According to r²SCAN+D3(BJ), PtTaSe$_{5}$ (Cmcm, no. 63) has a mean atomic volume of 22.5 Å³/atom.
At the HISS level, Mn$_{8}$Nb$_{2}$TiZr (P3m1, no. 156) (remark: doubtful: the cells may be in different spin or electronic states, so their differences needn't come from the stated change) shows a mean atomic volume of 12.8 Å³/atom.
At the DFT-PBEsol level, EuCaGeAs$_{2}$ (Cm, no. 8) shows a mean atomic volume of 24.0 Å³/atom.
According to MACE-MPA-0 (machine-learned potential), Cd$_{5}$S$_{2}$Se$_{3}$ (C2, no. 5) has a mean atomic volume of 28.6 Å³/atom.
At the WC level, SrSiV$_{2}$O$_{8}$ (P$\bar{3}$, no. 147) shows a mean atomic volume of 13.3 Å³/atom.
At the DFT-HSE06 level, RuNi2Pt2Pd (I-4m2) (remark: doubtful: the cells may be in different spin or electronic states, so their differences needn't come from the stated change) shows a mean atomic volume of 13.9 Å³/atom.
At the DFT-r2SCAN level, InPt$_{5}$ (C2/m, no. 12) shows a mean atomic volume of 15.9 Å³/atom.
At the DFT-HSE06 level, TaPtIn (F-43m) shows a mean atomic volume of 20.0 Å³/atom.
According to AM05, ZrHf$_{3}$N (Pm$\bar{3}$m, no. 221) has a mean atomic volume of 17.8 Å³/atom.
At the MACE-MPA-0 (machine-learned potential) level, Zn$_{2}$HgCdS$_{3}$Se (Cm, no. 8) shows a mean atomic volume of 24.2 Å³/atom.
At the DFT-r2SCAN level, WTa$_{4}$ (I4/m, no. 87) shows a mean atomic volume of 17.6 Å³/atom.
At the DFT (LDA) level, Zn$_{3}$CdSTe$_{3}$ (Amm2, no. 38) shows a mean atomic volume of 26.7 Å³/atom.